reaction Rh(EtCp)(chd)* → Rh(cyclo[CH2CHCHCHCHCH])(EtCp)* + H* on Rh(111) precovered with 10.2 H per nm², 1.57 nm² cell, chd: 1,3-cyclohexadiene
functional: harmonic transition-state theory on r2SCAN+rVV10//rev-vdW-DF2
remark: the same calculation in rev-vdW-DF2 missed its lab check on clean surfaces' barriers; the slab's lower magnetic state isn't used; may be too fast, as any rise to the separated fragments isn't counted
lg(k_fwd/s⁻¹) at 200 °C: 6.7
lg(k_fwd/s⁻¹) at 300 °C: 7.8
lg(k_fwd/s⁻¹) at 400 °C: 8.6

gas-phase conversion of MoO2F2 to MoO2(OOH)F via protonolysis by H2O2 with release of HF
functional: PBE0-D3(BJ)//ωB97X-D3(BJ)
remark: the same calculation in ωB97M-V missed its lab check on activation energies
enthalpy barrier at 298 K with respect to the free reactants on the singlet potential energy surface: 24.3 kJ/mol

H-covered 3C-SiC(001)-2×1, band of the Si-H stretch of SiH bonded to two C and Si (one mode per cell) at the reacting site after the step CH3(g) + H* → CH4(g) (at a surface Si atom), 1.5 nm² cell
functional: r2SCAN+rVV10
remark: not checked against measurements; the product may have lower forms
IR intensity per cell with the field normal to the surface: 12 km/mol

oxygen vacancy near the interface of (0001)-oriented GaN with Al2SiO5, 3.0 Å into the amorphous Al2SiO5 from interface 1, the Ga face, (0001), of GaN against Al2SiO5, total charge 0, reaction: the O vacancy + H2 → 2 H on its cations
functional: RPBE
remark: one path at one site in one model; may include a change elsewhere in the stack; not checked against measurements
ΔE‡ (forward): 0.93 eV
reverse activation energy: 1.30 eV
reaction energy: -0.37 eV

TiSi2 (Fddd), Rh migration by the vacancy mechanism, starting from Rh on Si's site and a vacancy of Si, whose lowest pair has Rh moved to Ti's site, axes a < b < c
functional: DFT-r2SCAN
net atomic charge of Rh from Bader analysis, lowest-energy state: -1.07 e
magnetic moment of Rh in the lowest-energy state: 0 Bohr magnetons
relaxation volume in the lowest-energy state: -2.0 Å3
shortest Rh-Si distance in the lowest-energy state: 2.42 Å
shortest Rh-Ti distance in the lowest-energy state: 2.64 Å

SiH2I2 adsorbed at the bare (10-10) facet of AlN, molecular adsorption, coverage 1.08 nm⁻²
functional: r2SCAN+rVV10
remark: at best metastable, as a reacted form is lower in r2SCAN+rVV10
Bader charge on the adsorbate (net, positive for electron loss): -0.06 e
vacuum level shift ΔE_vac due to adsorption: 0.21 eV

amorphous Ga-Zn-O with Ga:Zn = 2:1, O atom (bonded to 3 Ga; 2.43 Å from the defect) at an O vacancy holding two H (charge +2; as one H on metal and a hydroxyl; the missing O was bonded to 2 Ga and 2 Zn; nearest metals Ga at 1.9 Å, Zn at 1.9 Å, Ga at 2.4 Å, Zn at 2.5 Å and Zn at 3.3 Å)
functional: DFT-r2SCAN
remark: not checked against measurements; a learned potential made the glass; without the cell's charged background, about 0.2 eV higher per unit of positive charge; with the core hole its sign may differ
initial-state O 1s core-level shift (CLS) from the mean O binding energy in the defect-free film: -0.34 eV
defect-induced initial-state shift in the O 1s binding energy of the same atom: 0.35 eV

thermal ALD of Pt on Pt(111) from PtF6, then (CH3)3CNH2, doses: 10 Pa for 2 s then 100 Pa for 10 s, with 5 s purges
functional: a mean-field microkinetic model on r2SCAN+rVV10//rev-vdW-DF2 (worse than guessing on published processes)
remark: this model missed its lab check; no growth of Pt, with solid C favoured; that may be false, as this functional puts deposition too far uphill; not yet steady
net GPC (Pt, 400 °C): -0.020 atoms/nm²

amorphous HfO2 with 6.7 OH groups/nm², F atom (bonded to Cl; one of 2 alike) of intact adsorbed ClF3, surface coverage 0.84 nm⁻²
functional: PBEsol ΔSCF on r2SCAN+rVV10 geometries
remark: not checked against measurements; one small patch, and a learned potential made the glass; at best metastable, as a reacted form is lower; less sure, as electrons probably drifted into a level that the hole pulls down
F 1s binding energy shift with respect to the mean F bonded to Cl in the free ClF3 molecule (2 atoms): -4.92 eV

Si(100)-(2×1), with one F on each dimer atom, etch step (*O)(*Si)(*SiF)SiF + F2(g) → (*O)(*SiF)SiF2 + *SiF (F2 breaking the Si-Si back bond; O inserted in one of its back bonds), 1.18 nm² cell
functional: r2SCAN+rVV10
d(Si–F), shorter of the two new bonds, product: 1.58 Å
length of the new Si-F bond in the product, longer of two: 1.62 Å

B-on-Si substitution at the tetragonal-MoSi2(110)/wurtzite-AlN(000-1) coincidence interface, N-terminated on the AlN side, A = 0.71 nm² per solute, coincidence lattice of 4:9 surface meshes, azimuthal rotation 0.1°, AlN strained by -2.8% and -3.1%
functional: DFT-PBEsol
remark: the same calculation in r2SCAN missed its lab check; an idealized interface, with no sites tried inside the AlN; the fracture surfaces are metastable; the conductor would break within itself first; includes a transfer of charge that parted faces wouldn't have
change in ideal work of separation per segregant atom, Rice-Wang thermodynamic model, segregant on the AlN fracture surface (negative if embrittling): -5.40 eV

beta-Ga2O3 (C2/m, No. 12), Cl–N complex (Cl_O–N_O), charge +1, spin 1/2, on the O site with 3 Ga at a mean 1.91 Å and the O site with 3 Ga at a mean 1.87 Å, about C1 symmetry, nucleus: Ga with 3 O at 1.83 to 1.86 Å and 1 N at 1.90 Å, 1.9 Å from the atom with the most spin
functional: DD-PBE0 on HSE06 geometries
⁶⁹Ga quadrupolar coupling constant CQ: 13.9 MHz
net spin within the atom's Voronoi cell: -0.002 electrons

reaction Ir(MeCp)(cod)* → Ir(MeCp)* + cod* on Ir(211) precovered with 7.7 CO per nm², 1.82 nm² cell, cod: 1,5-cyclooctadiene
functional: RPBE//rev-vdW-DF2
remark: a lower path may have been missed; DFT didn't follow the whole path; the reactant is unbound in this method, so this means little
energy barrier for the surface reaction from the adsorbed initial state: 3.53 eV

an extra B atom in amorphous W2N, in one cell, at the highest saddle of the easiest endless path, with nearby atoms W 1.99, W 2.09, W 2.16, W 2.21 Å away
functional: DFT-r2SCAN
remark: a learned potential made the glass; no mode is imaginary here, as the unstable one also moves the host
lowest of the three B vibrational frequencies with host atoms fixed: 76 cm-1
frozen-host B vibrational frequency ν2 (second of three in ascending order): 678 cm-1
ω_max of the three B vibrational modes in the frozen-host approximation: 886 cm-1

amorphous In-Zn-O with In:Zn = 1:1, Zn atom (bonded to 4 O; 2.13 Å from the defect) at an O vacancy (charge +2; the missing O was bonded to 1 In and 2 Zn; nearest metals Zn at 2.1 Å, Zn at 2.1 Å, In at 2.5 Å, In at 3.4 Å and Zn at 3.5 Å)
functional: DFT-r2SCAN
remark: such values missed their lab check; a learned potential made the glass
C_Q(⁶⁷Zn): -17.7 MHz
EFG asymmetry parameter η: 0.41

Cd-doped InAlP2 (P-4m2, 6.25% of In sites substituted, 6.8×10²⁰ cm⁻³), ordered alloy, neutral dopants in a periodic supercell, undoped r2SCAN lattice parameters, without SOC
functional: TASK on r2SCAN geometries
remark: not checked against measurements
v_doped/v_undoped (band velocity at the Fermi surface, supercell folding corrected): 0.95
spectral weight of the unfolded band at the Fermi surface: 85 %
Cd band character at EF: 4.7 %
pre-doping band weight on the replaced atom at EF: 1.0 %